First-principles data

r²SCAN ΔSCF on r²SCAN+rVV10 geometries run on clean Y2O3(111) (bixbyite, space group Ia-3), C atom (in C5HF6O2; bonded to 3 F and C; one of 2 alike) of reacted hexafluoroacetylacetone (enol) (split into C5HF6O2 (on Y) and H (on O)), surface concentration Γ = 0.52 nm⁻² (remark: not checked against measurements; other products may be lower) finished: initial-state part of the C 1s shift (relative to C bonded to 3 F and C in gaseous Hhfac, a mean over 2 such atoms) = 0.28 eV
harmonic transition-state theory on rev-vdW-DF2 run on the reaction HF* + O* → OH* + F* on Al/Cu-terminated η2-CuAl(001) (axes b < c < a) (remark: this method missed its lab check on barriers) finished: log10 of the forward rate constant in s⁻¹ (200 °C, per site at unit coverages) = 11.8, log10 of the forward rate constant in s⁻¹ (300 °C, per site at unit coverages) = 12.0, log10 of the forward rate constant in s⁻¹ (400 °C, per site at unit coverages) = 12.2, log10 of the backward rate constant in s⁻¹ (300 °C, per site at unit coverages) = -2.0
rev-vdW-DF2 run on HCO adsorbed on Ru(0001) precovered with 1.3 (Cp) per nm², 1.59 nm² cell (remark: this method missed its lab check on clean surfaces; an adsorbed state may be short-lived; the clean surface's cell may differ in width) finished: change in adsorption energy from the clean surface (positive if weaker) = -0.01 eV
LAK on r²SCAN geometries run on amorphous 5:1:3 indium-gallium-zinc oxide, O atom (bonded to 3 In and 1 Zn; 3.30 Å from the defect) at an O vacancy with one H 3.0 Å away (charge -1; as H on metal; the missing O was bonded to 1 Ga and 2 Zn; the metals nearest to the vacant site are Ga at 1.6 Å, Zn at 1.7 Å, Zn at 2.0 Å, Zn at 3.0 Å and Zn at 3.2 Å) (remark: such values missed their lab check; a learned potential made the glass; it may ionize in a larger cell; metals trap two of the electrons, and in HSE06 such forms are almost never as stable as charge +1) finished: quadrupole coupling C_Q of ¹⁷O = 1.56 MHz
RPBE//rev-vdW-DF2 run on the reaction Zr(N(CH3)2)2(Cp)* → Zr(N(CH3)2)(Cp)* + N(CH3)2* on Al-terminated D023-ZrAl3(110) finished: activation barrier from the adsorbed reactant = 0.66 eV
RPBE//rev-vdW-DF2 run on IrCl3(ads) → IrCl2(ads) + Cl(ads) on Si-terminated IrSi(011), axes b < a < c, at an I precoverage of 8.3 nm⁻², cell cross-section 1.57 nm^2 (remark: the layer rearranges into a higher form than its reference, and a lower one may exist; it may split as it lands; only an estimate, as no saddle converged) finished: activation barrier from the adsorbed reactant = 0.31 eV
ωB97M-V/C-PCM//B3LYP-D4 with no outer waters run on [Pd(NO3)(H2O)3]⁺(aq) + NO3⁻(aq) ⇌ [Pd(NO3)2(H2O)2](aq) + H2O, ligand, in any protonation state: nitrate (remark: the same calculation in ωB97M-V/SMD missed its lab check) finished: log10 of the binding constant at 25 °C = 5.8
r2SCAN run on amorphous 3:2:1 indium-gallium-zinc oxide, Ga atom (neighbours O at 1.81, 1.82, 1.82 and 2.01 Å; nearest metal In at 2.85 Å; 2.9 Å from the defect) at an O vacancy (charge +2; the missing O was bonded to 1 In, 2 Ga and 1 Zn; nearest metals Zn at 2.4 Å, Ga at 2.5 Å, In at 2.8 Å, Ga at 2.9 Å and Ga at 3.5 Å) (remark: not checked against measurements; a learned potential made the glass; without the cell's charged background, about 0.2 eV higher per unit of positive charge; with the core hole its sign may differ) finished: initial-state Ga 1s binding-energy shift (relative to its element's mean in the defect-free film) = 0.57 eV, initial-state Ga 1s binding-energy shift (relative to the same atom without the defect) = 0.42 eV
G0W0@ωB97X-D3(BJ)//ωB97X-D3(BJ) run on gaseous VS2, name: vanadium disulfide (remark: not checked against measurements) finished: binding energy of occupied level 1 (counted from the highest, with levels of like energy grouped) = 9.0 eV, binding energy of occupied level 2 (counted from the highest, with levels of like energy grouped) = 9.2 eV, binding energy of occupied level 3 (counted from the highest, with levels of like energy grouped) = 9.2 eV, binding energy of occupied level 4 (counted from the highest, with levels of like energy grouped) = 9.8 eV, binding energy of occupied level 5 (counted from the highest, with levels of like energy grouped) = 10.0 eV, binding energy of occupied level 6 (counted from the highest, with levels of like energy grouped) = 10.2 eV
PBE0-D3(BJ)//ωB97X-D3(BJ) run on electron-impact ion-pair formation from the gas-phase MoCl5–tetrahydrofuran adduct, giving MoCl5⁻ and the THF radical cation with the electron scattered, thf: tetrahydrofuran (remark: not checked against measurements) finished: thermochemical threshold energy at 0 K = 5.79 eV
PBEsol ΔSCF on r²SCAN+rVV10 geometries run on bare, unpassivated (-111) surface of the monoclinic polymorph of HfO2, Cl atom (in Cl3Ti; bonded to Ti, and to Hf of the surface) of the adsorbed product of the step TiCl3* → TiCl2* + Cl* (earlier: TiCl4 dissociates at its bond to Cl), surface concentration Γ = 0.76 nm⁻² (remark: not checked against measurements; the product may have lower forms) finished: core-level Cl 2p3/2 binding-energy shift (relative to Cl bonded to Ti in gaseous TiCl4) = -1.46 eV
rev-vdW-DF2 run on reaction Ni(tmeda)(C2H5)Cl* + H* → Ni(tmeda)Cl* + C2H6* on Al-terminated Ni2Al3(10-11), tmeda: tetramethylethylenediamine (remark: this method missed its lab check; a bond is so stretched that an adsorbate may be little more than its pieces; a pose with a barely broken bond is lower) finished: activation barrier from the separately adsorbed reactants = 1.52 eV